First-principles data

formula	method	remark	E$_a$ (diffusion, incl. any defect formation) [eV]
migration of Al atoms through the bulk copper lattice	RPBE	the same calculation in r2SCAN missed its lab check	1.64